compound, space group, system, functional, bulk modulus B [GPa]
NbW4Mo5, P4/mmm, -, r²SCAN, 282
SrMnZnP, P4/nmm, -, PET-OMat-S (machine-learned potential), 51
ScMnRh₂, P4/mmm, -, PET-OMat-S (machine-learned potential), 143
MgSn2Sb2, R-3m, -, r²SCAN, 44
Mo4CoGaS8, F-43m, -, MACE-MPA-0 (machine-learned potential), 142
Mo₂IrCo₂Pt₃, Pmm2, -, PBEsol, 280
indium antimonate, Cmmm, -, SG4, 174
NbRh₆Ga, P4/mmm, -, PET-OMat-S (machine-learned potential), 224
VC, P-6m2, -, r²SCAN, 289
Li₂SnI₄, P1̄, P1̄ ordered phase, PET-OMAD-S+D3(BJ) (machine-learned potential), 22
Ca₃Hg₂As₄, C2/m, -, PET-OMat-S (machine-learned potential), 44
La₂W₂C₃, C2/m, -, SevenNet-l3i5 (machine-learned potential), 122
ordered HfSn₀.₅Ge₀.₅O₄, Cmmm, same cell size and shape as Hf₂TiGeO₈, r²SCAN, 272
Sn3Ge2Si3, P3m1, -, GFN1-xTB (tight binding), 60
Gd₂Pt₅Si₂, P4/mmm, -, r²SCAN, 162
Rb₃SiH₇, P4/mbm, -, PET-MAD-S 1.6 (machine-learned potential), 18
Ba₂Mo₂PO₅, P4/mmm, -, PBEsol, 169
Ni₅Pd, P4/mmm, -, EAM (force field), 162
Sc₃Zr₂N₄, R3̄m, -, PET-OMAD-S (machine-learned potential), 165
Ga5N2PAs2, R3m, -, MACE-MPA-0 (machine-learned potential), 83
GdAgOSe, P4/nmm, -, SevenNet-l3i5 (machine-learned potential), 70
Fr4CaP2, R-3m, -, PBEsol, 12
CoPdNiSi₆, P3m1, -, MACE-MPA-0 (machine-learned potential), 168
MgMo5Te8, F-43m, -, PBEsol, 88
TaNbTe, P4mm, -, rVV10, 67
V₆MnCo, Amm2, -, MACE-MPA-0 (machine-learned potential), 206
ZrFeSi, P4/nmm, on the lattice of LuFeSi, PBEsol, 106
K₂LiSb, Cmcm, -, PBEsol, 16
Sr₃MnN₃, Cmcm, -, MACE-MPA-0 (machine-learned potential), 62
ZnGa2GeN4, I-42m, -, PBEsol, 186
Ir₃Al₃Si, R3̄m, -, HISS, 230
La₃CuO₆, P2/m, -, SevenNet-0+D3(BJ) (machine-learned potential), 115